Compound  Symmetry  System  lab value  Theory  Computed band gap [eV]
Fe8OsAl6Si9  P-1  -  -  HSE06  0.95
Gd2Zr2O7 (gadolinium zirconate)  Fd-3m  -  -  HSE06  4.60
Sn3Si4As3P4  P-6  -  -  rev-vdW-DF2  0.14
LaSbTe3  R3m  -  -  HSE06  0.97
(NO2)B2F7  C2  -  -  HSE06  6.22
copper gold aluminum telluride (CuAuAl2Te4)  I-4  -  -  HSE06+D3  2.01
Y16Cu2P8S7  P-3m1  -  -  r2SCAN  0.00
Sn3GeTe4  R3m  -  -  HSE06  0.57
magnesium vanadium boride (MgV2B6)  P6/mmm  -  -  r2SCAN  0.00
thallium tantalum niobium oxide (Tl2Ta3NbO11)  C2/c  -  -  HSE06  2.84
Fe2O3  C2/m  -  Fe2O3 (hematite, R-3c): band gap = 2.2 eV  HSE06  3.48
calcium magnesium mercury sulfide (Ca2MgHgS4)  P-3m1  -  -  HSE06  3.10
YTc2 intermetallic  P213  spin-unpolarized  -  r2SCAN  0.00
Cs2Sn5Si3B16N16F24  P1  -  -  HSE06  5.28
beryllium aluminum fluoride (Be2AlF7)  P312  -  -  DD-RSH-CAM  15.87
Ge3P5  Cm  -  -  HSE06  1.46